Computed values

HSE06@PBE gives Ag$_6$AsPS$_6$ (R3) (at a pressure of 0.5 GPa) a calculated min. direct gap of 2.460 eV.
HSE06+D3(BJ) predicts that CaIn$_2$S$_4$ (calcium indium sulfide) (R3m) has a calculated min. direct gap of 1.826 eV. In experiments on CaIn2S4 (Fd-3m), the optical gap is 2.03 eV (powder, direct, hydrothermal microspheres, UV-Vis DRS Tauc plot).
GAM predicts that Zr$_2$Ca$_2$S$_3$O$_3$ (Fmm2) has a calculated min. direct gap of 1.554 eV.
r2SCAN50 predicts that antiperovskite SnCa$_3$O (Pm$\bar{3}$m) has a calculated min. direct gap of 2.412 eV.